orthorhombic Co$_{5}$RuAl$_{6}$ (space group Cmmm), 99Ru Mössbauer spectrum; r2SCAN meta-GGA; isomer shift against Ru metal (Ru) -0.30 mm/s; quadrupole coupling (Ru) -0.09 mm/s; field gradient Vzz (Ru) -1.11 ×10²¹ V/m²; field gradient's asymmetry (Ru) 0.51
RuCu4Zn5 (space group Pmmm), 99Ru Mössbauer spectrum; r2SCAN meta-GGA; isomer shift against Ru metal (Ru) -0.52 mm/s; quadrupole coupling (Ru) -0.15 mm/s; field gradient Vzz (Ru) -1.95 ×10²¹ V/m²; field gradient's asymmetry (Ru) 0.55
YRuZn2 (space group P21/m), 99Ru Mössbauer spectrum; r2SCAN meta-GGA; isomer shift against Ru metal (Ru) -0.25 mm/s; quadrupole coupling (Ru) 0.88 mm/s; field gradient Vzz (Ru) 11.3 ×10²¹ V/m²; field gradient's asymmetry (Ru) 0.36
PrRu3B2 (space group #191), 99Ru Mössbauer resonance; r2SCAN meta-GGA; isomer shift against Ru metal (Ru) -0.20 mm/s; quadrupole coupling (Ru) 0.50 mm/s; field gradient Vzz (Ru) 6.41 ×10²¹ V/m²; field gradient's asymmetry (Ru) 0.99
monoclinic La$_{2}$RuAu (space group P2/m), 99Ru Mössbauer spectrum; r2SCAN meta-GGA; isomer shift against Ru metal (Ru) 0.00 mm/s; quadrupole coupling (Ru) -0.83 mm/s; field gradient Vzz (Ru) -10.8 ×10²¹ V/m²; field gradient's asymmetry (Ru) 0.18
triclinic AgRuO$_{4}$ (space group P-1), 99Ru Mössbauer spectrum; r2SCAN meta-GGA; isomer shift against Ru metal (Ru) 0.13 mm/s; quadrupole coupling (Ru) 0.65 mm/s; field gradient Vzz (Ru) 8.41 ×10²¹ V/m²; field gradient's asymmetry (Ru) 0.64
tetragonal Sr$_{2}$Ru$_{2}$GeSi (space group P4mm), 99Ru Mössbauer spectrum; r2SCAN meta-GGA; isomer shift against Ru metal (Ru) -0.40 mm/s; quadrupole coupling (Ru) 0.67 mm/s; field gradient Vzz (Ru) 8.59 ×10²¹ V/m²; field gradient's asymmetry (Ru) 0.16
triclinic BaRuF$_{6}$ (space group P-1), 99Ru Mössbauer spectrum; r2SCAN meta-GGA; isomer shift against Ru metal (Ru) -0.32 mm/s; quadrupole coupling (Ru) 1.80 mm/s; field gradient Vzz (Ru) 23.3 ×10²¹ V/m²; field gradient's asymmetry (Ru) 0.26
trigonal CaRuIrP$_{2}$ (space group P3$_{2}$21), 99Ru Mössbauer spectrum; r2SCAN meta-GGA; isomer shift against Ru metal (Ru) -0.40 mm/s; quadrupole coupling (Ru) 0.63 mm/s; field gradient Vzz (Ru) 8.13 ×10²¹ V/m²; field gradient's asymmetry (Ru) 0.18
CaRu4B4 (space group P42/n), 99Ru Mössbauer spectrum; r2SCAN meta-GGA; isomer shift against Ru metal (Ru) -0.13 mm/s; quadrupole coupling (Ru) 0.90 mm/s; field gradient Vzz (Ru) 11.6 ×10²¹ V/m²; field gradient's asymmetry (Ru) 0.17
tetragonal SrRuAsF (space group P4/nmm), 99Ru Mössbauer spectrum; r2SCAN meta-GGA; isomer shift against Ru metal (Ru) -0.50 mm/s; quadrupole coupling (Ru) 0.32 mm/s; field gradient Vzz (Ru) 4.13 ×10²¹ V/m²; field gradient's asymmetry (Ru) 0.00
tetragonal SrRu$_{2}$Sn$_{2}$B (space group P4/mmm), 99Ru Mössbauer spectrum; r2SCAN meta-GGA; isomer shift against Ru metal (Ru) -0.51 mm/s; quadrupole coupling (Ru) 0.34 mm/s; field gradient Vzz (Ru) 4.41 ×10²¹ V/m²; field gradient's asymmetry (Ru) 0.51
tetragonal Sc$_{12}$RuAl$_{3}$ (space group P4/mmm), 99Ru Mössbauer spectrum; r2SCAN meta-GGA; isomer shift against Ru metal (Ru) 0.03 mm/s; quadrupole coupling (Ru) 0.62 mm/s; field gradient Vzz (Ru) 7.95 ×10²¹ V/m²; field gradient's asymmetry (Ru) 0.00
monoclinic Sr$_{6}$GaRu$_{2}$O$_{12}$ (space group C2/m), 99Ru Mössbauer spectrum; r2SCAN meta-GGA; isomer shift against Ru metal (Ru) -0.11 mm/s; quadrupole coupling (Ru) 0.24 mm/s; field gradient Vzz (Ru) 3.06 ×10²¹ V/m²; field gradient's asymmetry (Ru) 0.66
tetragonal Nb$_{2}$RuB$_{2}$ (space group P4/mbm), 99Ru Mössbauer spectrum; r2SCAN meta-GGA; isomer shift against Ru metal (Ru) -0.02 mm/s; quadrupole coupling (Ru) 0.11 mm/s; field gradient Vzz (Ru) 1.42 ×10²¹ V/m²; field gradient's asymmetry (Ru) 0.00
rhombohedral Sr$_{2}$AlRuO$_{6}$ (space group R-3m), 99Ru Mössbauer spectrum; r2SCAN meta-GGA; isomer shift against Ru metal (Ru) 0.06 mm/s; quadrupole coupling (Ru) 0.01 mm/s; field gradient Vzz (Ru) 0.121 ×10²¹ V/m²; field gradient's asymmetry (Ru) 0.00
tetragonal RaLaNiRuO$_{6}$ (space group I-4), 99Ru Mössbauer spectrum; r2SCAN meta-GGA; isomer shift against Ru metal (Ru) -0.03 mm/s; quadrupole coupling (Ru) 0.09 mm/s; field gradient Vzz (Ru) 1.18 ×10²¹ V/m²; field gradient's asymmetry (Ru) 0.03
tetragonal CaRuIrSi$_{2}$ (space group I-4m2), 99Ru Mössbauer spectrum; r2SCAN meta-GGA; isomer shift against Ru metal (Ru) -0.36 mm/s; quadrupole coupling (Ru) 0.31 mm/s; field gradient Vzz (Ru) 3.99 ×10²¹ V/m²; field gradient's asymmetry (Ru) 0.00
cubic Gd$_{4}$Ru$_{6}$O$_{19}$ (space group I23), 99Ru Mössbauer spectrum; r2SCAN meta-GGA; isomer shift against Ru metal (Ru) -0.04 mm/s; quadrupole coupling (Ru) -0.92 mm/s; field gradient Vzz (Ru) -11.9 ×10²¹ V/m²; field gradient's asymmetry (Ru) 0.35
CeRu2B2 (space group Fddd), 99Ru Mössbauer spectrum; r2SCAN meta-GGA; isomer shift against Ru metal (Ru) 0.04 mm/s; quadrupole coupling (Ru) 1.02 mm/s; field gradient Vzz (Ru) 13.2 ×10²¹ V/m²; field gradient's asymmetry (Ru) 0.45
tetragonal Co$_{3}$RuAl$_{4}$ (space group P4/mmm), 99Ru Mössbauer spectrum; r2SCAN meta-GGA; isomer shift against Ru metal (Ru) -0.34 mm/s; quadrupole coupling (Ru) 0.18 mm/s; field gradient Vzz (Ru) 2.38 ×10²¹ V/m²; field gradient's asymmetry (Ru) 0.91
orthorhombic CaMg$_{2}$Ru (space group Cmcm), 99Ru Mössbauer spectrum; r2SCAN meta-GGA; isomer shift against Ru metal (Ru) -0.16 mm/s; quadrupole coupling (Ru) -0.23 mm/s; field gradient Vzz (Ru) -2.96 ×10²¹ V/m²; field gradient's asymmetry (Ru) 0.85
hexagonal Hf$_{3}$Ru$_{3}$GeSi$_{2}$ (space group P-62m), 99Ru Mössbauer spectrum; r2SCAN meta-GGA; isomer shift against Ru metal (Ru) -0.27 mm/s; quadrupole coupling (Ru) 0.30 mm/s; field gradient Vzz (Ru) 3.82 ×10²¹ V/m²; field gradient's asymmetry (Ru) 0.16
tetragonal MnRu$_{4}$Al$_{3}$ (space group P4/mmm), 99Ru Mössbauer spectrum; r2SCAN meta-GGA; isomer shift against Ru metal (Ru) -0.31 mm/s
cubic ScNiRuGa (space group F-43m), 99Ru Mössbauer spectrum; r2SCAN meta-GGA; isomer shift against Ru metal (Ru) -0.44 mm/s; quadrupole coupling (Ru) 0.00 mm/s
CaRuPd2Ga4 (space group R-3m), 99Ru Mössbauer spectrum; r2SCAN meta-GGA; isomer shift against Ru metal (Ru) -0.58 mm/s; quadrupole coupling (Ru) 0.03 mm/s
triclinic AuRu(PO$_{4}$)$_{2}$ (space group P-1), 99Ru Mössbauer spectrum; r2SCAN meta-GGA; isomer shift against Ru metal (Ru) -0.28 mm/s; quadrupole coupling (Ru) 1.16 mm/s; field gradient Vzz (Ru) 15.0 ×10²¹ V/m²; field gradient's asymmetry (Ru) 0.83
tetragonal MnCo$_{2}$Ru (space group P4/mmm), 99Ru Mössbauer spectrum; r2SCAN meta-GGA; isomer shift against Ru metal (Ru) -0.05 mm/s; quadrupole coupling (Ru) -0.28 mm/s; field gradient Vzz (Ru) -3.60 ×10²¹ V/m²; field gradient's asymmetry (Ru) 0.00
orthorhombic CrRuAs$_{2}$ (space group Pmn2$_{1}$), 99Ru Mössbauer spectrum; r2SCAN meta-GGA; isomer shift against Ru metal (Ru) -0.53 mm/s; quadrupole coupling (Ru) 0.15 mm/s; field gradient Vzz (Ru) 1.97 ×10²¹ V/m²; field gradient's asymmetry (Ru) 0.99
monoclinic VRu$_{2}$Rh$_{8}$ (space group C2/m), 99Ru Mössbauer spectrum; r2SCAN meta-GGA; isomer shift against Ru metal (Ru) -0.05 mm/s; quadrupole coupling (Ru) 0.12 mm/s; field gradient Vzz (Ru) 1.56 ×10²¹ V/m²; field gradient's asymmetry (Ru) 0.49
orthorhombic V$_{6}$Mn$_{5}$Ru (space group Immm), 99Ru Mössbauer spectrum; r2SCAN meta-GGA; isomer shift against Ru metal (Ru) 0.21 mm/s; quadrupole coupling (Ru) 0.03 mm/s; field gradient Vzz (Ru) 0.35 ×10²¹ V/m²; field gradient's asymmetry (Ru) 0.84
hexagonal La$_{3}$RuAl$_{3}$Sn$_{2}$ (space group P-62m), 99Ru Mössbauer spectrum; r2SCAN meta-GGA; isomer shift against Ru metal (Ru) -0.23 mm/s; quadrupole coupling (Ru) -0.27 mm/s; field gradient Vzz (Ru) -3.46 ×10²¹ V/m²; field gradient's asymmetry (Ru) 0.00